DFT results

Formula  Method  Sn-C distance (reacting bond in the first reactant) [Å]  Sn-C Mayer bond order (reacting bond in the first reactant)  Hirshfeld charge on the Sn in the first reactant [e]  H-O distance (reacting bond in the second reactant) [Å]  H-O Mayer bond order (reacting bond in the second reactant)
vapor-phase conversion of Sn(CH3)4 to Sn(CH3C(O)O)(CH3)3 by protonolysis with CH3C(O)OH (byproduct CH4)  ωB97X-D3(BJ)  2.14  1.02  0.52  0.97  0.95